Calculated properties

oxidative addition Co(CO)3(g) + H2(g) → CoH2(CO)3(g)
functional: ωB97X-D3(BJ)
q_Hirshfeld(Co) in the first reactant: 0.06 e
second-reactant H-H bond length for the bond that reacts: 0.76 angstrom
H-H Mayer bond order (reacting bond, second reactant): 1.00

gas-phase oxidative addition CoCp(CO) + CH3OH → CoH(CH3O)Cp(CO)
functional: ωB97X-D3(BJ)
q_Hirshfeld(Co) in the first reactant: 0.15 e
second reactant's reacting O–H bond length: 0.96 angstrom
MBO(O–H) for the reacting bond in the second reactant: 0.98
Hirshfeld (stockholder) charge of oxygen in the second reactant: -0.26 e

the gas-phase oxygen transfer Co(CO)3 + N2O → CoO(CO)3 + N2
functional: ωB97X-D3(BJ)
q_Hirshfeld(Co) in the first reactant: 0.06 e
second reactant's reacting N–O bond length: 1.18 angstrom
MBO(N–O) for the reacting bond in the second reactant: 1.74
reaction-site N charge in the second reactant from Hirshfeld population analysis: 0.22 e

the gas-phase oxidative addition CoCp(CO) + H2O → CoHCp(OH)(CO)
functional: ωB97X-D3(BJ)
q_Hirshfeld(Co) in the first reactant: 0.15 e
second reactant's reacting O–H bond length: 0.96 angstrom
MBO(O–H) for the reacting bond in the second reactant: 1.00
Hirshfeld (stockholder) charge of oxygen in the second reactant: -0.33 e